compound; symmetry; case; theory; remark; result
3C-SiC; -; Si-site Zr (ZrSi), neutral, 1e20 defects/cm³; r2SCAN + T-matrix and Boltzmann transport; "this method missed its lab check; may not be converged in the phonon mesh"; "lattice thermal conductivity reduction at 300 K 58 %; increase in thermal resistivity at 300 K 2.8 m K/kW"
O vacancy near the interface of HfO2/SiO2 on Si(110); -; 1.0 Å into the amorphous SiO2 from interface 2, the first interface of SiO2 with HfO2, at a site bonded to 2 Hf + 1 Si; DFT-HSE06; "one site in one model; one charge is only metastable; this method missed its lab check"; "thermodynamic charge-state transition energy (+1/0) from the top of the silicon valence band -0.36 eV; (+1/0) charge transition level below the CBM of Si 1.49 eV; defect level (+1/0) above E_V of a-SiO2 3.32 eV; CTL (+1/0) depth below the a-SiO2 CBM 4.16 eV; defect level (+1/0) above E_V of a-HfO2 2.49 eV; CTL (+1/0) depth below the a-HfO2 CBM 3.07 eV"
AlSb; -; Sb-site B (BSb), charge -2, no free-carrier scattering, 1e20 defects/cm³; HSE06 (partly with r2SCAN force constants) + T-matrix and Boltzmann transport; "the same calculation in r2SCAN missed its lab check on dopants that give free carriers; the defect's scattering is probably a little low"; "mean phonon-defect scattering rate at 0.5 THz (force-constant perturbation only) 0.010 ns⁻¹; mean phonon-defect scattering rate at 1 THz (force-constant perturbation only) 0.27 ns⁻¹; mean phonon-defect scattering rate at 1.5 THz (force-constant perturbation only) 2.9 ns⁻¹; mean phonon-defect scattering rate at 2 THz (force-constant perturbation only) 22 ns⁻¹; mean phonon-defect scattering rate at 3 THz (force-constant perturbation only) 61 ns⁻¹"
hydroxylated monoclinic HfO2(-111) surface (2.3 terminal OH/nm², 2.3 bridging OH/nm²); -; "surface Hf atom (bonded to 6 O, and to O of the adsorbate; 1.6 Å below the adsorbate-free surface's top heavy atom) beside intact adsorbed (3-aminopropyl)triethoxysilane, coverage 0.76 per nm²"; r2SCAN+rVV10; "partly dissociated, with a bond stretched by over 18%; a bond of the surface opens"; "length of the shortest hafnium–oxygen bond 2.07 Å; longest Hf–O bond length 2.22 Å; interatomic distance of the Hf-O bond (substrate to adsorbate) 2.07 Å"
the reaction cyclo[CCCH2CH2CCHCH2CH2]* + O* → cyclo[CCCH2CH2CHCCH2CH]* + OH* on Ir(211); -; -; rev-vdW-DF2; the barrier may be too low, as DFT didn't follow the whole path; "length of the breaking C-H bond in the transition state 1.63 Å; TS H···O distance (bond formation) 1.08 Å; imaginary frequency of the transition state (magnitude, rigid slab) 441 cm^-1; q_Bader(ads) at the TS -0.99 e; ZPVE correction to the forward barrier height -0.16 eV"
isolated Zr⁰–Cs⁰ atom pair; -; lowest electronic state found, head-on collision, by centre-of-mass energy; scalar-relativistic PBE0; not checked against measurements; "internuclear separation at closest approach for E = 1 eV 2.369 Å; internuclear separation at closest approach for E = 3 eV 2.163 Å; internuclear separation at closest approach for E = 10 eV 1.886 Å; internuclear separation at closest approach for E = 30 eV 1.603 Å; internuclear separation at closest approach for E = 100 eV 1.275 Å; internuclear separation at closest approach for E = 300 eV 0.979 Å"
3-atom tungsten cluster supported on bare β-Si3N4(0001); -; lowest heaped or upright form; r2SCAN+rVV10; the surface is metastable, as it has a lower form; "min. d(W–W), intracluster 2.31 Å; shortest distance to a surface N atom 1.94 Å; net Bader charge of the cluster 1.93 e; cluster net spin magnetic moment from Hirshfeld analysis 0.0 μB; E_adh (vs. isolated cluster at its as-adsorbed geometry, positive if bound) 12.19 eV"
TiAs2; Pnnm; r2SCAN structure, axes c < a < b; DFT-r2SCAN; -; average Fermi velocity 3.62 ×10⁵ m/s